First-principles data

When a Ti–F defect pair (Ti<sub>Hf</sub>–F<sub>i</sub>) in monoclinic HfO<sub>2</sub> (P2<sub>1</sub>/c, monoclinic) (in its lowest form at each charge) is calculated with HSE06 hybrid DFT (remark: the supercell may bias an open shell's anisotropy; it may have changed its form; not checked against measurements), the ε(-1/-2) − E<sub>VBM</sub> at +2% biaxial (001) strain is 3.764 eV.

When a Li–vacancy defect pair (Li<sub>Zn</sub>–v<sub>O</sub>) in ZnO (in its lowest form at each charge) is calculated with HSE06 hybrid DFT (remark: a charge isn't stable at this strain; not checked against measurements), the ε(+1/-1) − E<sub>VBM</sub> at +2% biaxial (001) strain is 2.521 eV.

We ran HSE06 hybrid DFT on a F–vacancy defect pair (F<sub>O</sub>–v<sub>Si</sub>) in alpha-quartz SiO<sub>2</sub> (in its lowest form at each charge) (remark: the supercell may bias an open shell's anisotropy; it may have changed its form; not checked against measurements) and found that its ε(+1/0) − E<sub>VBM</sub> at +2% biaxial (001) strain is 2.333 eV.

We ran HSE06 hybrid DFT on a N–vacancy defect pair (N<sub>O</sub>–v<sub>O</sub>) in HfZrO<sub>4</sub> (Pc, monoclinic) (an ordered alloy, in its lowest form at each charge) (remark: the supercell may bias an open shell's anisotropy; its two charges lie on unlike sites or axes; a charge isn't stable at this strain; not checked against measurements) and found that its ε(+1/0) − E<sub>VBM</sub> at +2% biaxial (001) strain is 4.047 eV.

When a substitutional Cr impurity at the La site (Cr<sub>La</sub>) in hexagonal La<sub>2</sub>O<sub>3</sub> (P-3m1, trigonal) (in its lowest form at each charge) is calculated with HSE06 hybrid DFT (remark: the supercell may bias an open shell's anisotropy; a charge isn't stable at this strain; not checked against measurements), the ε(0/-1) − E<sub>VBM</sub> at +2% biaxial (001) strain is 2.526 eV.

When a substitutional Be impurity at the C site (Be<sub>C</sub>) in 4H-SiC (P6<sub>3</sub>mc, hexagonal) (in its lowest form at each charge) is calculated with HSE06 hybrid DFT (remark: the same atoms are lower as another defect; the spin is unsure; it may have changed its form; not checked against measurements), the ε(0/-1) − E<sub>VBM</sub> at +2% biaxial (001) strain is 1.399 eV.